Calculated properties

Task: estimate the r2SCAN result for Be2Zn3CdSe4Te2 (space group P1).
Answer: formation energy -0.71 eV/atom

Q: What does r2SCAN give for delafossite PdCoO₂ (space group #166) (-1.2% biaxial strain in the (0001) plane)?
A: The lowest optical phonon at the zone centre (negative if imaginary) is 161.8 cm⁻¹.

Task: estimate the PET-OMat-S (machine-learned potential) result for BiMoN3 (space group Cmcm) (remark: without LO-TO splitting).
Answer: highest zone-center phonon 842 cm-1

Task: estimate the N12 result for Ti3TaC (space group Pm-3m).
Answer: density of states within about 0.2 eV of the Fermi level 1.014 states/eV per atom, shear modulus (Hill average) 77.67 GPa, Young's modulus (Hill average) 203.4 GPa, elastic constant C11 286.6 GPa, elastic constant C12 123.9 GPa and elastic constant C44 75.31 GPa